r2SCAN predicts that SrScIrO6 (P312) (at 300 K) has a frequency below which heat is carried (50%) of 53 cm-1 and a frequency below which heat is carried (90%) of 155 cm-1.

r2SCAN predicts that monoclinic Sr₂Zr₃O₈ (C2/m) (temp. 300 K) has a frequency below which heat is carried (50%) of 56 cm-1 and a frequency below which heat is carried (90%) of 152 cm-1.

r2SCAN+U predicts that monoclinic Cu₂Mn₃O₈ (C2/m) (temp. 300 K) has a frequency below which heat is carried (50%) of 78 cm-1 and a frequency below which heat is carried (90%) of 215 cm-1.

r2SCAN gives trigonal PbB₂O₃F₂ (P31m) (temp. 600 K) a frequency below which heat is carried (50%) of 69 cm-1 and a frequency below which heat is carried (90%) of 638 cm-1.

r2SCAN predicts that Al2TeO6 (P42/mnm) (at 300 K) has a frequency below which heat is carried (50%) of 111 cm-1 and a frequency below which heat is carried (90%) of 321 cm-1.

r2SCAN+U gives Cr2TeO6 (P42/mnm) (at 600 K) a frequency below which heat is carried (50%) of 103 cm-1 and a frequency below which heat is carried (90%) of 269 cm-1.

r2SCAN predicts that tetragonal copper bismuth oxide (P4/ncc) (temp. 300 K) has a frequency below which heat is carried (50%) of 35 cm-1 and a frequency below which heat is carried (90%) of 101 cm-1.

r2SCAN predicts that monoclinic Ca₂YbRuO₆ (P2₁/c) (temp. 300 K) has a frequency below which heat is carried (50%) of 56 cm-1 and a frequency below which heat is carried (90%) of 170 cm-1.

r2SCAN+rVV10 gives monoclinic La₄SbTe₂Se (P2/m) (temp. 300 K) a frequency below which heat is carried (50%) of 55 cm-1 and a frequency below which heat is carried (90%) of 99 cm-1.

r2SCAN+rVV10 predicts that rhombohedral lead zirconate (R-3) (temp. 300 K) has a frequency below which heat is carried (50%) of 37 cm-1 and a frequency below which heat is carried (90%) of 166 cm-1.

r2SCAN gives tetragonal BaCu₂V₂O₈ (I-42d) (temp. 600 K) a frequency below which heat is carried (50%) of 40 cm-1 and a frequency below which heat is carried (90%) of 242 cm-1.

r2SCAN+rVV10 predicts that orthorhombic BaSrAuN (Cmcm) (temp. 300 K) has a frequency below which heat is carried (50%) of 83 cm-1 and a frequency below which heat is carried (90%) of 255 cm-1.

r2SCAN gives orthorhombic strontium thioaluminate (Cccm) (temp. 600 K) a frequency below which heat is carried (50%) of 86 cm-1 and a frequency below which heat is carried (90%) of 272 cm-1.

r2SCAN predicts that trigonal SrGeWO₆ (P312) (temp. 300 K) has a frequency below which heat is carried (50%) of 51 cm-1 and a frequency below which heat is carried (90%) of 137 cm-1.

r2SCAN gives MoAl5 (P6322) (at 300 K) a frequency below which heat is carried (50%) of 113 cm-1 and a frequency below which heat is carried (90%) of 286 cm-1.

r2SCAN+rVV10 gives monoclinic tantalum trisulfide (P2₁/m) (temp. 300 K) a frequency below which heat is carried (50%) of 36 cm-1 and a frequency below which heat is carried (90%) of 120 cm-1.

r2SCAN gives rhombohedral CaMg₂TeO₆ (R3) (temp. 600 K) a frequency below which heat is carried (50%) of 76 cm-1 and a frequency below which heat is carried (90%) of 199 cm-1.

r2SCAN gives monoclinic barium metasilicate (C2/c) (temp. 300 K) a frequency below which heat is carried (50%) of 44 cm-1 and a frequency below which heat is carried (90%) of 105 cm-1.

r2SCAN gives monoclinic InRuO₄ (P2₁/c) (temp. 300 K) a frequency below which heat is carried (50%) of 70 cm-1 and a frequency below which heat is carried (90%) of 194 cm-1.

r2SCAN+rVV10 gives orthorhombic digallium pentatelluride (Cmc2₁) (temp. 300 K) a frequency below which heat is carried (50%) of 34 cm-1 and a frequency below which heat is carried (90%) of 87 cm-1.

r2SCAN predicts that chalcopyrite copper aluminum disulfide (temp. 300 K) has a frequency below which heat is carried (50%) of 33 cm-1 and a frequency below which heat is carried (90%) of 67 cm-1.

r2SCAN gives hexagonal Ce₃MgAlS₇ (P6₃) (temp. 300 K) a frequency below which heat is carried (50%) of 37 cm-1 and a frequency below which heat is carried (90%) of 122 cm-1.

r2SCAN+U+rVV10 gives monoclinic cesium chromium trichloride (C2/c) (temp. 300 K) a frequency below which heat is carried (50%) of 35 cm-1 and a frequency below which heat is carried (90%) of 118 cm-1.

r2SCAN+rVV10 gives cubic MgMn₂Te₄ (Fd-3m) (temp. 300 K) a frequency below which heat is carried (50%) of 31 cm-1 and a frequency below which heat is carried (90%) of 73 cm-1.

r2SCAN predicts that rock-salt MgSe (Fm-3m) (at 300 K) has a frequency below which heat is carried (50%) of 53 cm-1 and a frequency below which heat is carried (90%) of 139 cm-1.

r2SCAN+rVV10 predicts that Cd3ZnSe4 (P-43m) (at 300 K) has a frequency below which heat is carried (50%) of 27 cm-1 and a frequency below which heat is carried (90%) of 64 cm-1.

r2SCAN predicts that tetragonal TiPd₄Al₅ (P4/mmm) (temp. 600 K) has a frequency below which heat is carried (50%) of 76 cm-1 and a frequency below which heat is carried (90%) of 262 cm-1.

r2SCAN predicts that paratellurite (tellurium dioxide) (temp. 600 K) has a frequency below which heat is carried (50%) of 51 cm-1 and a frequency below which heat is carried (90%) of 294 cm-1.

r2SCAN+rVV10 gives InS (R-3m) (at 300 K) a frequency below which heat is carried (50%) of 53 cm-1 and a frequency below which heat is carried (90%) of 95 cm-1.

r2SCAN gives calciotantite (CaTa₄O₁₁) (temp. 600 K) a frequency below which heat is carried (50%) of 62 cm-1 and a frequency below which heat is carried (90%) of 332 cm-1.

r2SCAN gives γ-Ca2SiO4 (Pnma) (at 600 K) a frequency below which heat is carried (50%) of 84 cm-1 and a frequency below which heat is carried (90%) of 217 cm-1.

r2SCAN predicts that cubic Zr₃Zn₃N (Fd-3m) (temp. 600 K) has a frequency below which heat is carried (50%) of 63 cm-1 and a frequency below which heat is carried (90%) of 137 cm-1.